Simulation summary

the reaction AlH(CH3)* → Al(CH3)* + H* on θ-CuAl2(101); non-spin-polarized r²SCAN+rVV10//rev-vdW-DF2 (remark: the same calculation in rev-vdW-DF2 missed its lab check; these minima needn't be the lowest); forward barrier height from the neighbouring reactant-side minimum to the transition state: 0.156 eV; reverse E_a from the product-side minimum next to the TS: 0.479 eV